Calculated properties

Formula, Space group, System, Method, Result
β-Ga2O3, C2/m, "Ca on Ga's site next to Cl on O's site, charge +2, spin 1, on the Ga site with 4 O at a mean 1.84 Å and the O site with 3 Ga at a mean 1.91 Å, about C1 symmetry", DD-PBE0 on HSE06 geometries, integrated spin density summed over all Ca sites 0.01 electrons; integrated spin density summed over all Cl sites 0.01 electrons; integrated spin density summed over all Ga sites -0.04 electrons; integrated spin density summed over all O sites 2.03 electrons
GaN, -, "Ca on the Ga site adjacent to Li at an interstitial site, Q = +1, S = 1/2, point group ~Cs", DD-PBE0 on HSE06 geometries, integrated spin density summed over all Ca sites 0.04 electrons; integrated spin density summed over all Ga sites -0.02 electrons; integrated spin density summed over all Li sites 0.00 electrons; integrated spin density summed over all N sites 0.97 electrons